Simulation summary

The 96 O atoms in InGaZnO4 (amorphous, low density, 5.53 g/cm³) (defect-free, quenched sample 6) was studied in r2SCAN meta-GGA (remark: not checked against measurements; a learned potential made the glass), where its mean initial-state ΔEB(O 1s) for the 6 sites with 3 In + 1 Zn coordination (zero at the mean of all O sites) equals -0.09 eV, its mean initial-state ΔEB(O 1s) for the 13 sites with 1 In + 2 Ga coordination (zero at the mean of all O sites) equals 0.17 eV, its initial-state O 1s core-level shift (CLS) averaged over the 10 sites bonded to 1 In, 1 Ga and 1 Zn and referenced to the mean binding energy of all O sites equals -0.16 eV and its initial-state O 1s core-level shift (CLS) averaged over the 11 sites bonded to 1 In, 1 Ga and 2 Zn and referenced to the mean binding energy of all O sites equals 0.26 eV.